First-principles data

compound  case  theory  remark  result
MoF6 adsorbed on Mo(110) with an Si precoverage of 10.7 nm⁻²  1.12 nm² cell  rev-vdW-DF2  the surface itself rearranges  net Bader charge on the adsorbate -1.59 e; work function change on adsorption 0.55 eV; highest harmonic wavenumber of the adsorbate 691 cm-1
c-[CCCHCHCH] adsorbed on Al3Ta(110) with Al termination  -  rev-vdW-DF2  -  net Bader charge on the adsorbate -2.44 e; work function change on adsorption (one adsorbate per 1.4 nm²) -0.14 eV; highest harmonic wavenumber of the adsorbate 3108 cm-1
ZnEt2 adsorbed on hydroxylated bixbyite In2O3(111), with 3.4 bridging OH per nm²  coverage 0.56 per nm², intact  r2SCAN+rVV10  at best metastable, as a reacted form is lower in r2SCAN+rVV10; a bond of the surface opens  net Bader charge on the adsorbate 0.08 e; vacuum level shift on adsorption 0.05 eV
WF6 adsorbed on the bare (111) facet of Ir  coverage 0.98 per nm², intact  r2SCAN+rVV10  -  net Bader charge on the adsorbate -0.17 e; work function change on adsorption 0.01 eV